Calculated properties

| Crystal | Space group | Method | Enthalpy of formation [eV per atom] |
|---|---|---|---|
| TlC19F5 | P3 | r2SCAN+rVV10 | -0.53 |